DFT results

Formula & System & Theory & Remark & Shortest Mo-Si distance from the antisite atom [Å] & Shortest Mo-Mo distance from the antisite atom [Å] & Bader charge of the Mo antisite atom [e] & Hirshfeld magnetic moment of the Mo antisite atom [μB] & Voronoi volume of the Mo antisite atom [Å³] \\
\hline
Mo substituting for Si at the coincidence interface of tetragonal MoSi2(110) with N-terminated wurtzite AlN(000-1) & most stable site, one antisite atom per 0.71 nm², matched at 4:9 surface cells, rotated by 0.1°, AlN strained by -2.8% and -3.1% & r²SCAN & an idealized interface, with no sites tried inside the AlN & 2.48 & 2.68 & 0.36 & 0.00 & 15.4 \\